Calculated properties

We ran r2SCAN+rVV10 on a surface Ni atom (bonded to 6 Al and 4 Ni, and to Al of the adsorbate; 0.2 Å below the adsorbate-free surface's top heavy atom) beside intact adsorbed AlMe2Cl on clean NiAl(110) (coverage 1.08 × 10¹⁴ cm⁻²) and found that its smallest bond length d(Ni–Al) is 2.39 Å, its length of the longest nickel–aluminum bond is 2.52 Å, its minimum Ni–Ni bond length is 2.78 Å, its largest bond length d(Ni–Ni) is 2.93 Å and its surface–adsorbate Ni–Al bond length is 2.49 Å.